crystal	symmetry	functional	remark	net magnetization [Bohr magnetons per atom]
Y₃NTe₃	#44	r²SCAN+rVV10	-	0.00
Cr₇Ge	#123	r2SCAN	the magnetic order is undecided	0.41
MgGe₂Se₅	#139	r²SCAN+rVV10	-	0.00
Bi₂IrO₆	#146	r2SCAN	-	0.00
TaW₇	#123	r2SCAN	-	0.00
V₂Pd₄Au	#12	r2SCAN	-	0.00
Cs₄Li₂Cu₄NiAlF₂₄	#10	r²SCAN+U	the magnetic order is undecided	0.03
NbWCo₂	#225	r2SCAN	-	1.07
BaNiC	#12	r2SCAN	the magnetic order is undecided	0.00
elemental bismuth	#164	r²SCAN+rVV10	-	0.00
CsKCoH₃	#2	r2SCAN	the magnetic order is undecided	0.00
Ti₂OSe₂	#62	r²SCAN+rVV10	-	0.08
Al3CO2	P3	r²SCAN+rVV10	-	0.02
PbMnZrO5	P4/nmm	r²SCAN+U+rVV10	-	0.38
Ba₂BiCoO₅	#2	r²SCAN+U	-	0.00
NiVTeS₃	#10	r²SCAN+rVV10	the magnetic order is undecided	0.05